Simulation summary

Compound & Space group & Theory & net spin moment [Bohr magnetons per atom] \\
\hline
LiNbN₂ & Fdd2, #43 & r2SCANh & 0.00 \\
K₃NBr₆ & C2/m, #12 & DFT (r2SCAN) & 0.00 \\
CoTaTe2 & P21/c & r2SCAN+rVV10 & 0.00 \\
lanthanum hafnate pyrochlore & - & r2SCANh & 0.00 \\